Computed values

| formula | symmetry | functional | result |
|---|---|---|---|
| Al2NiHf6 | P-62m | HSE06 | volume per atom 20 A^3/atom |
| ScS2 | C2/m | PBEsol | maximum phonon frequency at Γ (simulation cell) 515.6 cm⁻¹ |
| Ti3MgC | Pm-3m | TM | volume per atom 15 A^3/atom |
| Pt2MoW | P4/mmm | HSE06 | formation energy per atom -0.2 eV atom⁻¹ |